| Compound | System | Functional | Remark | W_sep for cleavage within the Al₃Sc, interfacial Al₃Sc layer left on the interface [J m-2] |
|---|---|---|---|---|
| coincidence interface of Al3Sc(111) with Ti-terminated TiN(111) | 1:4 supercell match, relative rotation 0°, with the strain (-3.4% and -3.4%) applied to TiN | r2SCAN | not checked against measurements; an idealized interface; the partner is strained, as a thick film wouldn't be | 2.72 |